crystal & symmetry & system & functional & remark & result & experimental value \\
\hline
aluminum gallium phosphide (AlGaP₂) & P4̄m2, tetragonal & -0.75% uniaxial strain parallel to [110] & LDA & - & E_strained − E_unstrained 0.323 meV atom⁻¹; axial stress under uniaxial loading (tensile positive) -0.687 GPa & - \\
hafnium titanium silicide (HfTiSi₄) & Amm2, orthorhombic & +1.5% uniaxial strain parallel to [100] & PBE & - & lattice constant a 3.671 Å; b-axis lattice constant 3.597 Å; unit-cell parameter c 14.07 Å; density ρ 6.054 g/cm^3; ⟨d_NN⟩ 2.551 Å; shortest bond length from Si to its first coordination sphere 2.422 Å & - \\
Nb2O5 & P21/m & +1.2% uniaxial strain along [100] & PBE+D3(BJ) & - & lattice constant a 6.767 Å; b-axis lattice constant 3.797 Å; unit-cell parameter c 7.011 Å; density ρ 4.901 g/cm^3; ⟨d_NN⟩ 1.845 Å; shortest bond length from O to its first coordination sphere 1.718 Å & unstrained Nb2O5 (phase not stated): density 4.47 g/cm³ (given as specific gravity) \\
nickel cobalt silicide (NiCo₃Si₄) & R3, rhombohedral & - & PBE & - & formation enthalpy -0.57 eV atom⁻¹ & - \\
Ba3C & P63/mcm & +0.5% biaxial strain in the (0001) plane & PBE & - & lattice constant a 7.818 Å; unit-cell parameter c 7.369 Å; density ρ 3.611 g/cm^3; ⟨d_NN⟩ 2.817 Å; shortest bond length from Ba to its first coordination sphere 2.817 Å; longest Ba bond length in the first coordination shell 2.817 Å & - \\
orthorhombic barium titanate & - & - & PBEsol & doubtful: it includes the strain energy of another functional's geometry & formation enthalpy -3.18 eV atom⁻¹ & BaTiO3 (P4mm): formation enthalpy -394.8 kcal/mol \\
AsCl3 & P212121 & -2% uniaxial strain along [001] & r2SCAN+D3(BJ) & - & average volume per atom 27.4 Å3/atom & - \\
CaZrAg₂Pb₂ intermetallic & P6̄2m, hexagonal & P = 4 GPa & PBE0 & - & computed E_g^dir 0.930 eV & - \\
SnMg₂GeO₆ & R3, rhombohedral & - & PBE & - & hole eff. mass (directional harmonic avg.) 1.931 m0 & - \\
Al₂AsP & P3m1, trigonal & ε_biax = +3% in the (101̄0) plane, all other strains zero & PBE & - & lowest optical phonon frequency at Γ (imaginary shown as negative) 94.02 1/cm; ε_∞ (isotropic average) 9.078 & - \\
CoRuAl intermetallic & F4̄3m, cubic & - & LAK & - & net magnetic moment μ 0.96 μ_B/atom & - \\
NaAgClBr & P3m1, trigonal & using the AgCuClBr cell parameters & PBEsol & - & ⟨d_NN⟩ 2.440 Å; ⟨d⟩ from the Na site to its 4 NNs 2.526 Å & - \\
hexagonal close-packed ruthenium & - & - & PBE & without LO-TO splitting & highest phonon wavenumber at q = 0 (without LO–TO splitting) 252 1/cm & - \\
manganese cobalt sulfide (MnCoS) & F4̄3m, cubic & - & SevenNet-l3i5 (machine-learned potential) & - & formation enthalpy -0.10 eV atom⁻¹ & - \\
Bi₂Te₂Se & - & isolated sheet, ε_biax = -1% in plane & PBEsol & - & electron affinity χ 4.43 eV & - \\
Ge₂SbScTe₅ & P3m1, trigonal & - & LDA & - & CBM effective mass 0.43 m0 & - \\
LiCu2F5 & Cmcm & +1.2% uniaxial strain along [001] & PBEsol & - & lattice constant a 3.819 Å; b-axis lattice constant 10.27 Å; unit-cell parameter c 9.839 Å; density ρ 3.944 g/cm^3; ⟨d_NN⟩ 1.915 Å; shortest bond length from F to its first coordination sphere 1.885 Å & - \\
GaTaSe4 & P2/m & - & PBE+D3(BJ) & - & formation enthalpy -0.54 eV atom⁻¹ & - \\
indium gallium nitride (InGaN₂) & P4̄m2, tetragonal & -0.5% equibiaxial strain in (001) & r2SCAN+D4 & without LO-TO splitting & highest phonon wavenumber at q = 0 (without LO–TO splitting) 643 1/cm & - \\
ZrNi₄Sn intermetallic & F4̄3m, cubic & - & PBEsol & - & average volume per atom 13.3 Å3/atom & - \\
HfZr₂CN₂ & P3m1, trigonal & - & WC & - & density of states within about 0.2 eV of the Fermi energy 0.285 states/eV per atom & - \\
indium copper oxide (InCu₇O₄) & C2/m, monoclinic & - & PBE+D3(BJ) & - & CBM effective mass 0.17 m0 & - \\
lithium nickel silver oxide (Li₃Ni₃AgO₈) & R3̄m, rhombohedral & +1% equibiaxial strain in (0001) & PBEsol & - & average volume per atom 9.4 Å3/atom & - \\
In4As3Sb & Cm & +1% biaxial strain in the (001) plane & PET-OMat-S (machine-learned potential) & - & E_strained − E_unstrained 1.450 meV atom⁻¹; direction-averaged in-plane stress σ_ip (positive for tension) 0.737 GPa & - \\